rhombohedral AgBiTe$_2$ (R$\bar{3}$m, rhombohedral) / r2SCAN+rVV10 / rigidity modulus: 21.3 GPa / Young's modulus E: 56.7 GPa / Poisson's ratio: 0.33 / theoretical density: 8.18 g/cm3 / modulus of hydrostatic compression: 56.1 GPa / universal anisotropy: 0.55 [experimental value: AgBiTe2 (room-temperature phase, hexagonal): density = 8.3 g/cm³ (298 K, not thermodynamically stable, X-ray)]
monoclinic Ni$_3$Mn$_3$Te$_2$O$_{16}$ (Cm, monoclinic) / r2SCAN+U / rigidity modulus: 73.5 GPa / Young's modulus E: 185 GPa / Poisson's ratio: 0.26 / theoretical density: 5.42 g/cm3 / modulus of hydrostatic compression: 128 GPa / universal anisotropy: 0.06